Calculated properties

ThCo2Sn2 (P4/nmm) by r2SCAN -> mean Th Bader volume 23.5 Å3, mean Co Bader volume 16.1 Å3, mean Sn Bader volume 22.0 Å3
Cu3Si (Imm2) by r2SCAN -> mean Cu Bader volume 11.2 Å3, mean Si Bader volume 13.1 Å3
SrMg2MnSe4 (Cmcm) by r2SCAN -> mean Sr Bader volume 19.4 Å3, mean Mg Bader volume 6.5 Å3, mean Mn Bader volume 13.1 Å3, mean Se Bader volume 35.9 Å3
LaCoCu (P2_1/c) by r2SCAN -> mean La Bader volume 22.0 Å3, mean Co Bader volume 17.1 Å3, mean Cu Bader volume 18.2 Å3
Mg5GaSn (P4/mmm) by r2SCAN -> mean Mg Bader volume 8.7 Å3, mean Ga Bader volume 53.7 Å3, mean Sn Bader volume 56.8 Å3
LuCuGa2 (Cmcm) by r2SCAN -> mean Lu Bader volume 14.9 Å3, mean Cu Bader volume 15.8 Å3, mean Ga Bader volume 18.2 Å3
C7H16NPSi (P2_1/m) by r2SCAN+rVV10 -> mean N Bader volume 13.8 Å3, mean H Bader volume 7.2 Å3, mean Si Bader volume 4.3 Å3, mean C Bader volume 12.4 Å3, mean P Bader volume 31.4 Å3
Ba12Cl5F19 (P-62m) by r2SCAN -> mean Ba Bader volume 23.8 Å3, mean Cl Bader volume 31.4 Å3, mean F Bader volume 15.2 Å3
Fr2PoS2 (Cmc2_1) by r2SCAN+rVV10 -> mean Fr Bader volume 41.4 Å3, mean Po Bader volume 35.9 Å3, mean S Bader volume 32.8 Å3
Ba2MnThSe5 (Cmc21) by r2SCAN+rVV10 -> mean Ba Bader volume 27.2 Å3, mean Mn Bader volume 14.8 Å3, mean Th Bader volume 22.0 Å3, mean Se Bader volume 35.8 Å3
SbAs (C2/m) by r2SCAN+rVV10 -> mean Sb Bader volume 28.9 Å3, mean As Bader volume 25.8 Å3
La3Mg7Al4 (C2/m) by r2SCAN -> mean La Bader volume 27.0 Å3, mean Mg Bader volume 11.8 Å3, mean Al Bader volume 46.3 Å3
Na3Y3PdO8 (R-3m) by r2SCAN -> mean Na Bader volume 8.4 Å3, mean Y Bader volume 12.7 Å3, mean Pd Bader volume 11.8 Å3, mean O Bader volume 16.5 Å3
SrAc2H4S2 (I4/mmm) by r2SCAN -> mean Sr Bader volume 19.2 Å3, mean Ac Bader volume 23.8 Å3, mean H Bader volume 12.3 Å3, mean S Bader volume 28.4 Å3
Sr5Bi3F (I4/mcm) by r2SCAN+rVV10 -> mean Sr Bader volume 22.0 Å3, mean Bi Bader volume 58.9 Å3, mean F Bader volume 16.6 Å3
CaLaPtAg (Amm2) by r2SCAN -> mean Ca Bader volume 14.9 Å3, mean La Bader volume 23.6 Å3, mean Pt Bader volume 33.2 Å3, mean Ag Bader volume 31.2 Å3